Computed values

1. AlH2Cp adsorbed on Al/Rh-terminated RhAl(110): r2SCAN+rVV10//rev-vdW-DF2 (remark: the same calculation in rev-vdW-DF2 missed its lab check; some starts fell apart, so it may be short-lived) formation energy (against AlH2Cp(g)) -3.82 eV, formation energy (against Al(s), CH4(g) and H2(g)) 3.59 eV
2. decomposition of surface-bound PF2O to surface-bound PF2 and oxygen adatom on Rh(211): harmonic transition-state theory on rev-vdW-DF2 (remark: this method missed its lab check on barriers) log10 of the forward rate constant in s⁻¹ (200 °C) 3.8, log10 of the forward rate constant in s⁻¹ (300 °C) 5.4, log10 of the forward rate constant in s⁻¹ (400 °C) 6.5, log10 of the backward rate constant in s⁻¹ (300 °C, per site at unit coverages) 7.6
3. the (11-27)[1-100] symmetric tilt grain boundary in hcp Hf: DFT (r2SCAN) (remark: may depend on the cell's size) shortest Hf-Hf distance 2.76 Å
4. bare Cu(111), N atom (in NO; bonded to O, and to 3 Cu of the surface) of reacted FNO (split into F (on Cu) and NO (on Cu)), coverage 1.14 per nm²: r2SCAN on r2SCAN+rVV10 geometries (remark: other products may be lower) Bader charge of N (ground state) -0.13 e, Bader charge of N (with the core hole, counting its charge) -0.52 e, adsorbate's gain of Bader electrons with the core hole (which overstates the charge transfer) 1.15
5. Si0.25Ge0.75(001) 2×1 surface with spectator H adatoms away from the reaction site, reaction SiHCl3(g) → SiHCl2* + Cl* (dissociative adsorption) at the two atoms of one dimer (bare Si and bare Si), surface supercell of 2.51 nm²: r2SCAN+rVV10 (remark: one random arrangement of the alloy) zero-point correction to the activation barrier (from the adsorbed state) -0.01 eV, zero-point correction to the transition-state energy (relative to the separated reactants) 0.00 eV, zero-point correction to the adsorption energy before reaction 0.01 eV, zero-point correction to the reaction energy (from the separated reactants to the product) 0.02 eV
6. t-Hf0.5Zr0.5O2 (space group P42/nmc) co-doped with 6.25% Al and 3.12% Ge on cation sites plus 1.56% compensating V_O per O site, zero stress, one Zr15Hf14Al2GeO63 special quasirandom structure (SQS): hybrid DFT (HSE06) (remark: the same calculation in r2SCAN+rVV10 missed its lab check; the tetragonal cell is distorted, and is tetragonal only on average) mean static permittivity (at fixed strain) 28.2, lowest principal static permittivity (at fixed strain) 19.2, middle principal static permittivity (at fixed strain) 32.1, highest principal static permittivity (at fixed strain) 33.3
7. β-Si3N4(0001) with 6.0 OH/nm² and 6.0 NH/nm², reaction O-H* + Ru(acac)3 → O-Ru(acac)2* + Hacac (Ru(acac)3 = tris(acetylacetonato)ruthenium), supercell area of 1.50 nm²: optB88-vdW//r2SCAN+rVV10 (remark: r2SCAN+rVV10 missed its lab check on barriers; a lower, reacted state exists; the saddle covers only part of the step; the slab has a lower form) activation barrier (from the adsorbed state) 0.99 eV
8. bare TiN(100) slab, reaction MoF6 → MoF6* (between the inhibitors) at a full inhibitor layer of aniline (bound by aniline → C6H6N* + ½ H2; 4.5 per nm²), supercell area of 1.78 nm²: optB88-vdW//r2SCAN+rVV10 (remark: not checked against measurements; the top may be a constrained point on the way into the layer) transition-state energy (relative to the separated reactants) 0.39 eV
9. gaseous CoI2, name: cobalt diiodide: ωB97M-V//ωB97X-D3(BJ) (remark: a ground state's spin is unsure) change in the cation's energy on relaxing from the neutral's geometry 0.00 eV
10. gas-phase dissociative electron attachment e⁻ + SnMe3(vinyl) → SnMe3⁻ + C2H3: PBE0-D3(BJ)//ωB97X-D3(BJ) (remark: not checked against measurements) thermochemical threshold energy at 0 K 1.72 eV
11. amorphous In-Ga-Zn-O (In:Ga:Zn = 1:2:1), Zn atom (bonded to 4 O; to 5 O without the defect; 3.99 Å from the defect) at an O vacancy (charge +2; the missing O was bonded to 1 In and 2 Ga; nearest metals Ga at 2.1 Å, In at 2.4 Å, Ga at 2.5 Å, Ga at 3.2 Å and Ga at 3.4 Å): LAK on r2SCAN geometries (remark: such values missed their lab check; a learned potential made the glass; the sign means little, as η is near 1) quadrupole coupling C_Q of ⁶⁷Zn -18.7 MHz
12. aqueous cleavage of the Si-H bond of Si(OH)-H on an edge of a ten-atom cage cut from silicon and capped with H, as on a (100) face (a cluster model of silicon) by F⁻, associative pathway, 3 additional explicit waters, etchant concentration 1 mol/L: ωB97M-V/SMD//B3LYP-D4 (remark: this method missed its lab check; the change with temperature is unreliable) Gibbs energy barrier at 80 °C (largest rise from the reactants or any minimum reached first) 98.6 kJ/mol, log10 of the Eyring rate per bond in s⁻¹ (80 °C, 1 mol/L of etchant) -1.7